Simulation summary

Task: estimate the r2SCAN-D4//ωB97X-D3(BJ) result for gaseous CF3CH2 (name: 2,2,2-trifluoroethyl radical) (remark: not checked against measurements).
Answer: vertical ionization potential 10.83 eV, IP_ad (cation rearranges during geometry optimization) 9.04 eV, VEA 0.76 eV and vertical detachment energy of the anion 1.84 eV

Task: estimate the B2GP-PLYP-D3(BJ)//ωB97X-D3(BJ) result for gaseous WCp(CO) (name: carbonyl(cyclopentadienyl)tungsten) (remark: not checked against measurements; a ground state's spin is unsure).
Answer: vertical ionization potential 6.95 eV, adiabatic ionisation potential (AIP) 6.27 eV and VEA 0.91 eV